DFT results

We ran r2SCAN on Ir-for-Al substitution at the Σ5 (310)[001] symmetric tilt grain boundary in IrAl of CsCl type (in place of an aluminum atom 1.3 Å from the boundary plane, one antisite atom per 0.85 nm²) (remark: not checked against measurements) and found that its segregation energy from a substitutional site in bulk IrAl (negative if bound) is -1.61 eV.